Simulation summary

Crystal, Symmetry, Functional, Result
Ag2TeS, P1, r2SCAN+rVV10, mean Bader effective charge QB of Ag 0.25 e; mean Bader effective charge QB of Te 0.16 e; mean Bader effective charge QB of S -0.67 e
BaCuAl, P4/nmm, r2SCAN+rVV10, mean Bader effective charge QB of Ba 0.94 e; mean Bader effective charge QB of Cu -2.09 e; mean Bader effective charge QB of Al 1.15 e
Y5MgIn6, Immm, r²SCAN, mean Bader effective charge QB of Y 1.38 e; mean Bader effective charge QB of Mg 1.30 e; mean Bader effective charge QB of In -1.37 e
Ca8Zn2Al, Immm, r²SCAN, mean Bader effective charge QB of Ca 1.12 e; mean Bader effective charge QB of Zn -2.95 e; mean Bader effective charge QB of Al -3.03 e
Y4Ir13Si9, Pmmn, r²SCAN, mean Bader effective charge QB of Y 1.83 e; mean Bader effective charge QB of Ir -1.37 e; mean Bader effective charge QB of Si 1.16 e
Ca3Pd9GeB2, P-3m1, r²SCAN, mean Bader effective charge QB of Ca 1.42 e; mean Bader effective charge QB of Pd -0.49 e; mean Bader effective charge QB of Ge -0.01 e; mean Bader effective charge QB of B 0.10 e
BaAl2As2, P21/c, r2SCAN+rVV10, mean Bader effective charge QB of Ba 1.37 e; mean Bader effective charge QB of Al 1.36 e; mean Bader effective charge QB of As -2.04 e
ScTiZn2, P4/mmm, r²SCAN, mean Bader effective charge QB of Sc 1.43 e; mean Bader effective charge QB of Ti 1.02 e; mean Bader effective charge QB of Zn -1.22 e
LaPd6Ga4, P-6m2, r²SCAN, mean Bader effective charge QB of La 1.61 e; mean Bader effective charge QB of Pd -0.52 e; mean Bader effective charge QB of Ga 0.38 e
ScZn11Ga, C2/m, r²SCAN, mean Bader effective charge QB of Sc 1.51 e; mean Bader effective charge QB of Zn -0.11 e; mean Bader effective charge QB of Ga -0.25 e
NaSrInBr6, P-31c, r2SCAN+rVV10, mean Bader effective charge QB of Na 0.89 e; mean Bader effective charge QB of Sr 1.60 e; mean Bader effective charge QB of In 1.55 e; mean Bader effective charge QB of Br -0.67 e
YGaGe, I41md, r²SCAN, mean Bader effective charge QB of Y 1.60 e; mean Bader effective charge QB of Ga -0.49 e; mean Bader effective charge QB of Ge -1.11 e
Na4IrO4, I4/m, r²SCAN, mean Bader effective charge QB of Na 0.86 e; mean Bader effective charge QB of Ir 1.29 e; mean Bader effective charge QB of O -1.19 e
Cu2ZnInSe4, I-42m, r²SCAN, mean Bader effective charge QB of Cu 0.48 e; mean Bader effective charge QB of Zn 0.80 e; mean Bader effective charge QB of In 1.12 e; mean Bader effective charge QB of Se -0.72 e
Cs2RbP2, C2/c, r2SCAN+rVV10, mean Bader effective charge QB of Cs 0.67 e; mean Bader effective charge QB of Rb 0.73 e; mean Bader effective charge QB of P -1.04 e
RbKAsH, Cm, r2SCAN+rVV10, mean Bader effective charge QB of Rb 0.73 e; mean Bader effective charge QB of K 0.77 e; mean Bader effective charge QB of As -1.09 e; mean Bader effective charge QB of H -0.41 e
Rb2CaSnO4, I-4, r²SCAN, mean Bader effective charge QB of Rb 0.84 e; mean Bader effective charge QB of Ca 1.56 e; mean Bader effective charge QB of Sn 2.31 e; mean Bader effective charge QB of O -1.39 e
Mn3Pd4Cu, Fmmm, r²SCAN, mean Bader effective charge QB of Mn 0.83 e; mean Bader effective charge QB of Pd -0.65 e; mean Bader effective charge QB of Cu 0.09 e
Ti6ON, P-31c, r²SCAN, mean Bader effective charge QB of Ti 0.56 e; mean Bader effective charge QB of O -1.48 e; mean Bader effective charge QB of N -1.90 e
SrAg5Ga2, Immm, r²SCAN, mean Bader effective charge QB of Sr 1.40 e; mean Bader effective charge QB of Ag -0.29 e; mean Bader effective charge QB of Ga 0.01 e
CdTaSbO6, P-31c, r²SCAN, mean Bader effective charge QB of Cd 1.45 e; mean Bader effective charge QB of Ta 3.02 e; mean Bader effective charge QB of Sb 3.07 e; mean Bader effective charge QB of O -1.26 e
Sb2OF8, P2/c, r2SCAN+rVV10, mean Bader effective charge QB of Sb 3.32 e; mean Bader effective charge QB of O -1.22 e; mean Bader effective charge QB of F -0.68 e
Ca2PdCu4As3, P-4m2, r²SCAN, mean Bader effective charge QB of Ca 1.44 e; mean Bader effective charge QB of Pd -0.48 e; mean Bader effective charge QB of Cu 0.04 e; mean Bader effective charge QB of As -0.85 e
Ba21Al40, P31m, r²SCAN, mean Bader effective charge QB of Ba 1.06 e; mean Bader effective charge QB of Al -0.56 e
LiIO4, P21/c, r²SCAN, mean Bader effective charge QB of Li 0.92 e; mean Bader effective charge QB of I 3.44 e; mean Bader effective charge QB of O -1.09 e
Ba3Pt4Ga4, Cmcm, r²SCAN, mean Bader effective charge QB of Ba 1.28 e; mean Bader effective charge QB of Pt -1.39 e; mean Bader effective charge QB of Ga 0.43 e
Ca2Cu4AuAs3, P-4m2, r²SCAN, mean Bader effective charge QB of Ca 1.45 e; mean Bader effective charge QB of Cu 0.06 e; mean Bader effective charge QB of Au -0.65 e; mean Bader effective charge QB of As -0.82 e
Y3Cu4Zn2, Amm2, r²SCAN, mean Bader effective charge QB of Y 1.61 e; mean Bader effective charge QB of Cu -0.97 e; mean Bader effective charge QB of Zn -0.47 e
C8H34Co4N4O18P6, P-1, r2SCAN+rVV10, mean Bader effective charge QB of N -1.15 e; mean Bader effective charge QB of H 0.06 e; mean Bader effective charge QB of Co 1.39 e; mean Bader effective charge QB of C 0.28 e; mean Bader effective charge QB of P 3.66 e; mean Bader effective charge QB of O -1.52 e
Th6Mn23-type Hf6Co23, -, r²SCAN, mean Bader effective charge QB of Hf 1.49 e; mean Bader effective charge QB of Co -0.39 e
TiV8W3, P3m1, r²SCAN, mean Bader effective charge QB of Ti 1.30 e; mean Bader effective charge QB of V 0.13 e; mean Bader effective charge QB of W -0.79 e
V6O5F19, P1, r2SCAN+U+rVV10, mean Bader effective charge QB of V 2.48 e; mean Bader effective charge QB of O -0.76 e; mean Bader effective charge QB of F -0.58 e